{"formula": "(100) surface of LiF", "case": "ligand transfer F* + Hacac → acac* + HF, which hands acac to a top Li atom (originally bonded to 5 F), 1.18 nm² surface cell", "xc": "r2SCAN+rVV10", "remark": "this method missed its lab check on barriers; a higher saddle may lie on the way; a lower path may exist; the barrier may be largely the molecule's release from another site; the saddle may be that of another motion", "activation barrier (from the adsorbed state) [eV]": 2.14, "transition-state energy (relative to the separated reactants) [eV]": 1.47}